Computed values

Task: estimate the MACE-MPA-0 (machine-learned potential) result for Cs2SrCaI2Br4 in I4/mmm.
Answer: formation energy -2.0 eV/atom

Q: What does LDA give for ScAlO3 in R3c (remark: doubtful: it includes the strain energy of another functional's geometry)?
A: The formation energy is -3.8 eV/atom.

Task: estimate the r2SCAN result for MgHg3Se3Te in Pmm2.
Answer: formation energy -0.5 eV/atom

Q: What does PBEsol give for Cd2ScBiO6 in R3?
A: The formation energy is -1.7 eV/atom.

Task: estimate the LDA result for Sc3In2N5 in I4/mmm.
Answer: formation energy -1.4 eV/atom

Q: What does MACE-MPA-0 (machine-learned potential) give for Li2TiTeO6 in R3?
A: The formation energy is -2.2 eV/atom.

Q: What does HSE06+D3(BJ) give for As4Te5 in P2_1/m?
A: The formation energy is 0.1 eV/atom.

Q: What does optB86b-vdW give for Sn2MoSiO6 in R3 (remark: doubtful: it includes the strain energy of another functional's geometry)?
A: The formation energy is -1.9 eV/atom.

Task: estimate the rMS-RPBEl result for Co7Al in Fm-3m.
Answer: formation energy -0.1 eV/atom

Task: estimate the r²SCAN+rVV10 result for La2NiCuC in P4/mmm.
Answer: formation energy -0.2 eV/atom

Q: What does r2SCAN give for half-Heusler TiCoAs?
A: The formation energy is -0.9 eV/atom.

Task: estimate the r2SCAN result for InGa2B2As5 in R3m.
Answer: formation energy 0.0 eV/atom

Task: estimate the HSE06 result for Zr2MoAu in P4/mmm.
Answer: formation energy -0.3 eV/atom

Q: What does HSE06 give for Ti6AlSiC4 in P-6m2?
A: The formation energy is -1.0 eV/atom.

Task: estimate the PBEsol+D3(BJ) result for Ca4TeSIBr in P2/m (remark: doubtful: it includes the strain energy of another functional's geometry).
Answer: formation energy -1.7 eV/atom

Task: estimate the r²SCAN+D3(BJ)-ATM result for KHI2 in I4/mcm (remark: doubtful: it includes the strain energy of another functional's geometry).
Answer: formation energy -1.0 eV/atom

Task: estimate the r2SCAN result for Hg6S5Se in C2/m.
Answer: formation energy -0.1 eV/atom

Q: What does PET-OMAD-S (machine-learned potential) give for Al5N2PAs2 in R3m?
A: The formation energy is -0.5 eV/atom.

Task: estimate the r2SCAN result for HfZrAg2Cu2Al2 in P-4m2.
Answer: formation energy -0.2 eV/atom

Task: estimate the r2SCAN result for SrMg3Ga in Cmcm.
Answer: formation energy -0.2 eV/atom

Task: estimate the RPA@r²SCAN result for ZrPdNiGe in F-43m.
Answer: formation energy -0.5 eV/atom

Q: What does optB86b-vdW give for V3Ir5 in Amm2?
A: The formation energy is -0.5 eV/atom.

Task: estimate the MACE-MPA-0 (machine-learned potential) result for Fe4As3PTe4 in P1.
Answer: formation energy -0.2 eV/atom

Task: estimate the PBEsol result for Ta2TiGeSi5 in C2.
Answer: formation energy -0.6 eV/atom

Q: What does PBEsol give for ZnGa2SiN4 in Pmm2?
A: The formation energy is -0.6 eV/atom.

Q: What does PBEsol give for CuAsTe in P-3m1?
A: The formation energy is 0.0 eV/atom.

Task: estimate the LDA result for HfCuIn in P6_3mc.
Answer: formation energy -0.2 eV/atom

Task: estimate the MACE-MPA-0 (machine-learned potential) result for Be2SnZn2Te5 in Imm2.
Answer: formation energy -0.3 eV/atom

Q: What does revTPSS give for zircon-type yttrium orthovanadate (remark: doubtful: it includes the strain energy of another functional's geometry)?
A: The formation energy is -3.0 eV/atom.

Q: What does r2SCAN give for Y6P3TeS2 in C2/m?
A: The formation energy is -2.0 eV/atom.

Q: What does PBEsol give for InGa4P4Sb in R3m?
A: The formation energy is -0.3 eV/atom.

Task: estimate the PET-OMAD-S (machine-learned potential) result for GePb4C in Cm (remark: doubtful: it relaxed to a cell whose proportions differ from the given one's by over 8%).
Answer: formation energy 0.6 eV/atom